Computed values

r2SCAN molecular dynamics run on bare W(100), one impact of a neutral 15 eV He atom, incident along the normal, on a line that passes 1.46 Å from W at the top and 1.59 Å from W at the top, slab at 0 K, depths below the host's highest atom, negative above it (remark: one trajectory, not a mean) finished: instantaneous separation r between the projectile and its nearest neighbour at 17.8 fs = 1.21 Å, instantaneous separation r between the projectile and its nearest neighbour at 18.4 fs = 1.23 Å, instantaneous separation r between the projectile and its nearest neighbour at 37 fs = 1.54 Å, instantaneous separation r between the projectile and its nearest neighbour at 56.4 fs = 1.51 Å, instantaneous separation r between the projectile and its nearest neighbour at 70.9 fs = 1.87 Å, instantaneous separation r between the projectile and its nearest neighbour at 84.9 fs = 3.53 Å
r2SCAN molecular dynamics run on Si(100)-(2×1), with one F on each dimer atom, one impact of a neutral 5 eV H atom, incident along the normal, on a line that passes 1.31 Å from Si 2.5 Å below the top and 0.63 Å from Si 3.9 Å below the top, slab at 0 K, depths below the host's highest atom, negative above it (remark: one trajectory, not a mean) finished: instantaneous separation r between the projectile and its nearest neighbour at 12.5 fs = 2.48 Å, instantaneous separation r between the projectile and its nearest neighbour at 14.4 fs = 1.95 Å, instantaneous separation r between the projectile and its nearest neighbour at 21.9 fs = 1.02 Å, instantaneous separation r between the projectile and its nearest neighbour at 30.6 fs = 2.57 Å, instantaneous separation r between the projectile and its nearest neighbour at 37.3 fs = 1.95 Å, instantaneous separation r between the projectile and its nearest neighbour at 46.4 fs = 3.06 Å